formula; symmetry; system; functional; remark; result
elementary step CH3CH2OH* + O* ⟶ CH3CH2O* + OH* on O-precovered Ru(0001) at 9.8 O per nm²; -; supercell area of 1.02 nm²; harmonic transition-state theory on rev-vdW-DF2; this method missed its lab check on clean surfaces' barriers; common logarithm of the rate constant of the back reaction in s⁻¹ per site, at 300 °C and unit coverages 12.1
fluorine substituting for oxygen in amorphous gallium zinc oxide with Ga:Zn = 1:1; -; averaged over 7 sites where the replaced O was coordinated by 2 Ga and 1 Zn; HSE06 hybrid DFT; "a learned potential made the glass; not checked against measurements"; "incorporation energy of ½F2 into the O vacancy (initial charge 0, final charge +1, Fermi energy at the CBM, negative if exothermic) -3.72 eV; incorporation energy of ½F2 into the O vacancy (initial charge +2, final charge +1, Fermi energy at the CBM, negative if exothermic) -5.02 eV"
diamond-cubic Ge; Fd-3m; Co on Ge's site, at the measured lattice, charge 0, spin 1/2, about C3v symmetry; PBEsol on HSE06 geometries; "another electronic state than HSE06's; may be spin-contaminated"; "combined contribution of all cobalt atoms to the net spin magnetisation 0.92 electrons; combined contribution of all germanium atoms to the net spin magnetisation 0.08 electrons"
YAG (Y3Al5O12); Ia-3d; Ag on Al's site, on the 16a site with 6 O neighbours at a mean 1.92 Å; DD-RSH-CAM; -; "nearest-neighbour Ag–O distance, charge state +2 1.96 Å; Ag dopant offset from the lattice site at q = +2 0.00 Å; nearest-neighbour Ag–O distance, charge state +1 1.98 Å; Ag dopant offset from the lattice site at q = +1 0.00 Å; nearest-neighbour Ag–O distance, charge state 0 2.10 Å; Ag dopant offset from the lattice site at q = 0 0.00 Å"